{"compound": "Pt4Ni3Ga", "space_group": "I4/mmm", "system": "(100) surface, 3.8 Å film", "method": "HSE12s", "remark": "doubtful: it includes the strain energy of another functional's geometry", "surface formation energy [J m⁻²]": 1.76}
{"compound": "HfSn3S5Se3", "space_group": "Pm, #6", "system": "isolated sheet, 2-layer-thick film", "method": "HSE06+D3", "remark": "doubtful", "E_vac − E_VBM [eV]": 6.58}
{"compound": "ZnHfN2", "space_group": "R-3m, #166", "system": "(11-20) slab, 13.2-Å-thick slab", "method": "HSE06", "E_vac − E_VBM [eV]": 4.84}
{"compound": "Zn4SbPN6", "space_group": "Cm, #8", "method": "PBEsol", "bulk modulus B_0 [GPa]": 163}
{"compound": "MnAs2F12", "space_group": "P-1, #2", "method": "HSEsol", "effective mass of electrons [m_0]": 0.77}
{"compound": "CoTeI", "space_group": "Pmmn, #59", "system": "neutral vacant I site (Va_{I}), simulation box of 24 atoms", "method": "optB88-vdW", "electronic DOS in a window of about ±0.4 eV centered on the Fermi energy [states/eV per atom]": 0.572}
{"compound": "InNiO3", "space_group": "R3c, #161", "system": "Co atom occupying a Ni lattice site (Co_{Ni}), 1 out of 8", "method": "vdW-DF2", "remark": "doubtful", "net spin magnetisation per cell [μ_B]": 7}
{"compound": "LiSrBi", "space_group": "Pnma", "system": "Ca substituting for Sr, 1 in 8", "method": "r2SCAN+D3(BJ)", "energy of substitution [eV]": 0.19}